Simulation summary

amorphous GaZnO_x (Ga/Zn = 1/1), O atom (bonded to 1 Ga and 2 Zn; 3.27 Å from the defect) at an O vacancy with one H 4.0 Å away (charge -1; as H on metal; the missing O was bonded to 2 Ga and 2 Zn; the metals nearest to the vacant site are Ga at 1.3 Å, Zn at 1.8 Å, Zn at 2.1 Å, Zn at 3.2 Å and Zn at 3.4 Å) / r2SCAN meta-GGA (remark: such values missed their lab check; a learned potential made the glass; metals trap two of the electrons) / C_Q(¹⁷O): 4.04 MHz / asymmetry η_Q of the quadrupole coupling tensor: 0.41
TiN in Fm-3m, Sn migration by the interstitial mechanism / r2SCAN meta-GGA / net atomic charge of Sn from Bader analysis, lowest-energy state: -0.77 e / local magnetic moment on Sn in the most stable configuration: 0 Bohr magnetons / ground-state relaxation volume: 31.6 Å³ / shortest Sn-Ti distance in the lowest-energy state: 2.40 Å / shortest Sn-N distance in the lowest-energy state: 2.82 Å
2H-tungsten(IV) sulfide in P63/mmc, Pd interstitial defect (Pd_i), at the chemical-potential limit giving the lowest formation energy, Δμ(Pd) = -0.04 eV (elemental reference) / r²SCAN+rVV10 with HSE06 band edges (remark: a lower state may be missing; the defect may not keep this charge in a larger cell; not checked against measurements) / E_form at the VBM (q = -1): 3.63 eV / E_form at the VBM (q = -2): 5.51 eV
gaseous MoMeCl4, name: tetrachloro(methyl)molybdenum / binary-encounter-Bethe (BEB) theory on G0W0 levels//ωB97X-D3(BJ) (remark: not checked against measurements) / 10 eV total electron ionisation (EI) cross-section: 0.0541 Å² / 12 eV total electron ionisation (EI) cross-section: 0.529 Å² / 15 eV total electron ionisation (EI) cross-section: 3.29 Å² / 20 eV total electron ionisation (EI) cross-section: 8.80 Å² / 30 eV total electron ionisation (EI) cross-section: 15.9 Å² / 50 eV total electron ionisation (EI) cross-section: 21.2 Å²
bare RuAl(110), ordered monolayer of the thiol C4H10S (R-SH → RS* + ½ H2, R = butyl), 5.32 molecules per nm², 2 per cell / rev-vdW-DF2 (remark: r2SCAN+rVV10's magnetism here may be an artefact) / gauche defect count of the molecular tails: 0 per cell / average number of bonds formed with the substrate: 2 per molecule / bond length ⟨r(S_mol–Ru_surf)⟩: 2.35 Å
2H-aluminium nitride, Hf substituting for Al adjacent to an Al vacancy (HfAl–VAl), charge -1, spin 1/2, about C1 symmetry, nucleus: Al with 4 N at 1.87 to 1.90 Å, 1.87 Å from the atom with the most spin / PBEsol on HSE06 geometries (remark: the sign means little, as η is near 1) / quadrupole coupling constant C_Q(²⁷Al): 3.67 MHz
elementary step CCHCHCHCHC* + O* → CCHCHCHCC* + OH* on Ir(100) / harmonic transition-state theory on r²SCAN+rVV10//rev-vdW-DF2 (remark: the same calculation in rev-vdW-DF2 missed its lab check on barriers) / common logarithm of the rate constant of the forward reaction in s⁻¹ per site, at 200 °C and unit coverages: -0.8 / common logarithm of the rate constant of the forward reaction in s⁻¹ per site, at 300 °C and unit coverages: 1.8 / common logarithm of the rate constant of the forward reaction in s⁻¹ per site, at 400 °C and unit coverages: 3.6 / log10 of the reverse rate constant in s⁻¹ at 300 °C, per site at unit coverages: -2.5
(101) face of α-cristobalite (SiO2) bearing 4.9 single silanols (≡Si–OH) per square nanometre, reaction O-WF5* + iPrOH → O-WF4(OiPr)* + HF (co-reactant's ligand exchange; following O-H* + WF6 → O-WF5* + HF; the grafted W is bonded to one O of the surface), slab area 1.63 nm² per cell / r²SCAN+rVV10 (remark: this method missed its lab check on barriers) / intrinsic activation energy (adsorbed state to transition state): 0.93 eV / energy of the activated complex with the isolated reactants taken as zero: -0.02 eV / reverse barrier from the adsorbed products: 0.63 eV